{"compound": "InGaZnO₄ (amorphous, low density, 4.75 g/cm³)", "system": "O atom (bonded to 2 Ga and 1 Zn; 2.87 Å from the defect) at an O vacancy holding one H (charge +1; as H on metal; the missing O was bonded to 2 In, 1 Ga and 1 Zn; nearest metals Ga at 2.0 Å, In at 2.0 Å, In at 2.5 Å, Zn at 2.8 Å and Zn at 3.5 Å)", "method": "DFT (r2SCAN)", "remark": "not checked against measurements; a learned potential made the glass; without the cell's charged background, about 0.2 eV higher per unit of positive charge; with the core hole its sign may differ", "initial-state O 1s binding-energy shift (relative to its element's mean in the defect-free film) [eV]": 0.63, "initial-state O 1s binding-energy shift (relative to the same atom without the defect) [eV]": 0.06}